Simulation summary

With DFT (PBEsol), we obtain for InAgCs<sub>2</sub>Br<sub>2</sub>Cl<sub>4</sub> in I4/mmm a bulk modulus B of 30 GPa.